Calculated properties

Q: What does r²SCAN give for Ag2BaF6Hg (Cmmm, no. 65)?
A: The mass density is 5.91 g/cm³, the formation energy with respect to competing phases is 110 meV/atom and the cohesive energy (E_coh) is 3.43 eV per atom.

Q: What does r²SCAN give for Hf3N4 (Pnma, no. 62)?
A: The mass density is 12.19 g/cm³ and the cohesive energy (E_coh) is 7.26 eV per atom.
Experiment gives Hf3N4 (cubic (c-Hf3N4), I-43d) a density of 13.06 g/cm³.

Task: estimate the r2SCAN+U result for CaFeO4Si (Pnma, no. 62).
Answer: mass density 3.57 g/cm³ and formation energy with respect to competing phases 4 meV/atom
Measurements on it find a density of 3.564 g/cm³ (kirschsteinite, 298 K).

Task: estimate the r²SCAN result for CCdN2 (R-3m, no. 166).
Answer: mass density 4.79 g/cm³, formation energy with respect to competing phases -13 meV/atom and cohesive energy (E_coh) 4.59 eV per atom

Q: What does r²SCAN give for AuMo12O48Sc7 (P1, no. 1)?
A: The mass density is 3.29 g/cm³, the formation energy with respect to competing phases is 27 meV/atom and the cohesive energy (E_coh) is 5.96 eV per atom.

Q: What does r²SCAN give for Eu2SiN3 (Cmce)?
A: The mass density is 7.42 g/cm³, the formation energy with respect to competing phases is -143 meV/atom, the cohesive energy (E_coh) is 5.33 eV per atom and the density of states at the Fermi level is 0.93 per eV per atom.

Q: What does r2SCAN+D4 give for STaTe (P-3m1, no. 164)?
A: The mass density is 7.93 g/cm³, the formation energy with respect to competing phases is 106 meV/atom and the density of states at the Fermi level is 0.71 per eV per atom.

Task: estimate the r²SCAN result for Hg2O7W2 (P2/c, no. 13).
Answer: mass density 8.78 g/cm³, formation energy with respect to competing phases 0 meV/atom and cohesive energy (E_coh) 5.13 eV per atom

Q: What does r²SCAN give for MgO7S2 (P-1, no. 2)?
A: The mass density is 2.48 g/cm³, the formation energy with respect to competing phases is -73 meV/atom and the cohesive energy (E_coh) is 4.51 eV per atom.

Q: What does r2SCAN+rVV10 give for CdHgSe2 (P-42_1m, no. 113)?
A: The mass density is 7.01 g/cm³, the formation energy with respect to competing phases is 16 meV/atom and the cohesive energy (E_coh) is 2.34 eV per atom.

Q: What does r²SCAN give for A15 V3Ge (Pm-3n)?
A: The mass density is 7.05 g/cm³, the formation energy with respect to competing phases is -71 meV/atom, the cohesive energy (E_coh) is 4.86 eV per atom and the density of states at the Fermi level is 1.31 per eV per atom.

Q: What does r2SCAN+rVV10 give for Au8Br8Cs8I15Ru (P1, no. 1)?
A: The mass density is 5.74 g/cm³, the formation energy with respect to competing phases is 89 meV/atom, the cohesive energy (E_coh) is 2.74 eV per atom and the density of states at the Fermi level is 0.13 per eV per atom.